First-principles data

hexagonal Mg2Pt2AlGa (P-6m2), 1:1 superlattice by revTPSS -> volume 16 Å³ per atom